[transition-state theory on rev-vdW-DF2//r2SCAN+rVV10 (no better than guessing on published processes)] clean Ru(10-10) compared with amorphous SiO2 with an OH density of 4.1 nm⁻², initial uptake of RuO4 with no inhibitor, precursor gas at 10 Pa (remark: this method missed its lab check on sticking probabilities; first steps on ideal surfaces, not a film's selectivity; one patch of a glass that a learned potential made; the limits are for a further step that takes 1 s or no time; the slab has a lower form; this approach missed its lab check on selectivity; uptake on Ru(10-10) may be too high): lower estimate of log10 of the relative uptake rate, Ru(10-10) vs. SiO2, at T = 150 °C = 12.2, lower estimate of log10 of the relative uptake rate, Ru(10-10) vs. SiO2, at T = 250 °C = 10.7, lower estimate of log10 of the relative uptake rate, Ru(10-10) vs. SiO2, at T = 350 °C = 9.6, upper bound on log10 of the uptake-rate ratio, Ru(10-10) to SiO2, at 150 °C = 24.7, upper bound on log10 of the uptake-rate ratio, Ru(10-10) to SiO2, at 250 °C = 23.1, upper bound on log10 of the uptake-rate ratio, Ru(10-10) to SiO2, at 350 °C = 21.9